crystal; symmetry; case; theory; conduction-band effective mass [m_0]; measured
monoclinic Cs2SrZn2S4; C2/m; -; DFT (PBEsol); 0.28; -
trigonal CaAt2; P-3m1; +3% equibiaxial strain in (0001); DFT (PBEsol); 0.21; -
CSe2; Pa-3; at 6 GPa; DFT-LDA; 1.42; -
AlBNP; C2/m; at 15 GPa; r2SCAN+rVV10; 0.45; -
hexagonal Y2O3; P-3m1; -; DFT (PBEsol); 0.77; -
orthorhombic Zn3STe2; Imm2; -; r2SCAN meta-GGA; 0.14; -
Al2TeSe2; P1; -; r2SCAN meta-GGA; 0.40; -
rhombohedral Sr2AsF; R-3m; -; HSE06 hybrid DFT; 0.30; -
scrutinyite-type SnO2; -; -3% equibiaxial strain in (100); SCAN; 0.21; unstrained SnO2 (rutile, P42/mnm): electron mass 0.24 m_e
rhombohedral InB6As7; R3; -; HSE06 hybrid DFT; 0.31; -
triclinic C16H22Br6F2As2Sn; P-1; -; DFT-LDA; 1.42; -
monoclinic SrMgO4; C2; -; WC; 1.36; -